DFT results

crystal; space group; case; method; remark; result
W2IrRhNi8; P-4m2, tetragonal; -; SG4; doubtful: it includes the strain energy of another functional's geometry; E_mix (ref. WRhNi4 and WIrNi4, both F-43m) 0.487 meV atom⁻¹
Sr8SnPbO12; R-3; -; r2SCAN; -; me* 0.48 m₀
HfPd2Te6; P-3m1, trigonal; substitutional selenium impurity at the tellurium site (Se_Te) (site 2 of 3), 1/24 substitution; r²SCAN+D3(BJ); -; mean density of states in a window of roughly ±0.4 eV centred on EF 0.462 states/eV per atom
AgIn3Sb2Te2; P-4m2, tetragonal; neutral vacancy on the antimony sublattice (V_Sb), 32-atom supercell, referenced to the pure elements; PBEsol; -; formation enthalpy 2.13 eV
(100)-oriented BaHgAsF surface; P4/nmm, tetragonal; slab thickness = 6.7 Å; PBEsol+D3(BJ); -; IP 3.20 eV
Ru3Rh2CoAl6; Immm, orthorhombic; -; r2SCAN; -; mean density of states in a window of roughly ±0.4 eV centred on EF 0.371 states/eV per atom
TaPtS2Se2; Cm, monoclinic; ultrathin sheet, 3-layer; HSE06+D3(BJ); -; calculated band gap 0.00 eV
AuNiSb; F-43m; (110) surface, 6.4 Å film; HISS+SOC; -; electron work function 4.83 eV
Ca3Mg4Sc; P4/mmm; -; HSE06; doubtful: it includes the strain energy of another functional's geometry; heat of formation -0.05 eV atom⁻¹
Na4NpO5; I4/m; -; MVS; -; largest single-site spin moment (m_max) 1.336 μ_B
L12 TiPt3; -; substitutional cadmium impurity at the titanium site (Cd_Ti), 1/8 substitution; r2SCAN; doubtful; mean density of states in a window of roughly ±0.4 eV centred on EF 0.399 states/eV per atom
(10-10)-oriented Cs5CuBi2 surface; R-3m, rhombohedral; slab thickness = 5.6 Å; r2SCAN; -; "mean nearest-neighbour distance 3.277 Å; film thickness (nucleus to nucleus) 7.643 Å; minimum distance between any two atoms 2.553 Å"